Simulation summary

Calculations on strontium stannate (010)/Nb2Se9(001) with r2SCAN+rVV10 with HSE06 band edges yield a valence-band offset (SrSnO3 minus Nb2Se9) of -0.666 eV and a conduction-band offset (SrSnO3 minus Nb2Se9) of 1.42 eV. With PBEsol, we obtain for Nb2IrBe2 in Immm a theoretical energy gap of 0.00 eV.